Computed values

TASK on r2SCAN geometries gives Si (Fd-3m) with V on 0.781% of the Si sites (3.9×10²⁰ cm⁻³) (periodic array of neutral dopants, at the undoped r2SCAN lattice, no spin-orbit coupling) (remark: not checked against measurements; its carriers are neither clearly free nor bound) a shift of the conduction band minimum on doping, referenced to the host atomic cores of 0.036 eV, an unfolded spectral weight of the conduction band minimum of 88 %, a V character at the bottom of the conduction band of 6.4 % and a minority-minus-majority spin splitting of the conduction band minimum (CBM) of 0.000 eV.

LAK on r2SCAN geometries predicts that 4H-SiC (space group P6₃mc) with 1.56% of the C atoms replaced by Be (7.6×10²⁰ cm⁻³) (periodic neutral impurity centers of 3m symmetry, pseudo-cubic site with a first shell of 4 Si, pristine r2SCAN lattice vectors, non-SOC calculation) (remark: not checked against measurements; another form is close in energy, and other methods may prefer it) has a shift of the conduction band minimum on doping, referenced to the host atomic cores of 0.061 eV, an unfolded spectral weight of the conduction band minimum of 97 %, a Be character at the bottom of the conduction band of 0.8 % and a minority-minus-majority spin splitting of the conduction band minimum (CBM) of 0.029 eV.

HSE06 on r2SCAN geometries gives 4H-SiC (space group P6₃mc) with 1.56% of the Si atoms replaced by Tl (7.6×10²⁰ cm⁻³) (uncharged dopants in a regular array, each on a hexagonal site next to 4 carbon atoms, r2SCAN lattice as before doping, 3m symmetry at the dopant, SOC ignored) (remark: not checked against measurements; another form is close in energy, and other methods may prefer it) a shift of the conduction band minimum on doping, referenced to the host atomic cores of 0.061 eV, an unfolded spectral weight of the conduction band minimum of 97 %, a Tl character at the bottom of the conduction band of 0.8 % and a minority-minus-majority spin splitting of the conduction band minimum (CBM) of 0.007 eV.

HSE06 on r2SCAN geometries gives Fd-3m diamond doped to a level of 5.5×10²¹/cm³ by replacing 3.12% of its C with Ga (periodic neutral impurities, r2SCAN lattice of the undoped host, spin-orbit coupling neglected) (remark: not checked against measurements; its carriers are neither clearly free nor bound) a shift of the conduction band minimum on doping, referenced to the host atomic cores of 0.232 eV, an unfolded spectral weight of the conduction band minimum of 89 % and a Ga character at the bottom of the conduction band of 6.4 %.

TASK on r2SCAN geometries gives bulk ZnSe (F-43m) in which Cu substitutes for 6.25% of the Zn (N_Cu = 1.4×10²¹ cm⁻³) (periodic neutral impurities, r2SCAN lattice of the undoped host, spin-orbit coupling neglected) (remark: not checked against measurements; its carriers are neither clearly free nor bound) a shift of the conduction band minimum on doping, referenced to the host atomic cores of 0.075 eV, an unfolded spectral weight of the conduction band minimum of 99 %, a Cu character at the bottom of the conduction band of 1.8 % and a minority-minus-majority spin splitting of the conduction band minimum (CBM) of 0.004 eV.